{"formula": "HfC", "sg": "Fm-3m", "case": "dissolved La, rich limits from the elemental reference phases or the onset of spontaneous vacancy formation, neglecting secondary compound phases", "xc": "r²SCAN", "remark": "this method missed its lab check; this route is in doubt", "equilibrium activation energy for diffusion by the Hf vacancy mechanism, relative to its most stable site (Hf-rich limit) [eV]": 10.80, "equilibrium activation energy for diffusion by the Hf vacancy mechanism, relative to its most stable site (C-rich limit) [eV]": 9.36}